Simulation summary

amorphous In-Ga-Zn oxide (In:Ga:Zn = 3:1:1), O atom (bonded to 3 In and 1 Ga; 3.16 Å from the defect) at an O vacancy (charge 0; the missing O was bonded to 3 In and 1 Ga; nearest metals In at 1.7 Å, Ga at 1.7 Å, In at 2.6 Å, In at 2.8 Å and In at 3.5 Å) by DFT (r2SCAN) (remark: such values missed their lab check; a learned potential made the glass) => ¹⁷O quadrupolar coupling constant C_Q -3.97 MHz, asymmetry parameter of the nuclear quadrupole interaction 0.58
In-Ga-Zn oxide (amorphous, 2:1:1 metal atomic ratio), O atom (bonded to 1 In, 1 Ga and 1 Zn; 2.99 Å from the defect) at an O vacancy holding one H (charge +1; as H on metal; the missing O was bonded to 1 In, 1 Ga and 1 Zn; nearest metals Zn at 1.7 Å, In at 2.1 Å, Ga at 2.5 Å, Ga at 3.0 Å and Zn at 3.6 Å) by LAK on r²SCAN geometries (remark: such values missed their lab check; a learned potential made the glass; includes a lasting rearrangement of the glass) => ¹⁷O quadrupolar coupling constant C_Q 3.67 MHz
amorphous InGaZnO4 with a low mass density of 4.75 g cm⁻³, O atom (bonded to 2 In and 1 Ga at 1.82 to 2.18 Å), defect-free, quenched sample 7 by r²SCAN with semicore states (remark: such values missed their lab check; a learned potential made the glass) => ¹⁷O quadrupolar coupling constant C_Q 4.38 MHz
indium gallium oxide (amorphous, 1 In per 1 Ga), O atom (bonded to 2 In and 1 Ga; 3.00 Å from the defect) at an O vacancy holding one H (charge +1; as H on metal; the missing O was bonded to 2 In and 2 Ga; nearest metals In at 2.2 Å, Ga at 2.4 Å, Ga at 2.4 Å, In at 2.8 Å and Ga at 3.4 Å) by HSE06 on r²SCAN geometries (remark: such values missed their lab check; a learned potential made the glass) => ¹⁷O quadrupolar coupling constant C_Q 6.25 MHz